First-principles data

ordered Zr0.25Ti0.75Si0.75Ge0.25 (space group Pm, #6), -0.8% biaxial strain in the (001) plane | PET-OMat-S (machine-learned potential) | strain energy: 1.606 meV per atom | avg. in-plane stress (+ = tension): -2.010 GPa
PdSe2 (space group Pa-3), -2.4% uniaxial strain along [110], other dimensions held | PET-OMAD-S (machine-learned potential) | strain energy: 4.124 meV per atom | σ_uniaxial (tensile > 0): -2.952 GPa
Ta3WC2N2 (space group Cm, #8), +2.4% biaxial strain in the (100) plane, other dimensions held | PET-OMAD-S (machine-learned potential) | strain energy: 27.03 meV per atom | avg. in-plane stress (+ = tension): 15.85 GPa
Au2P3 (space group C2/m, #12), -0.8% uniaxial strain along [010] | PET-MAD-S 1.6 (machine-learned potential) | strain energy: 0.315 meV per atom | σ_uniaxial (tensile > 0): -0.619 GPa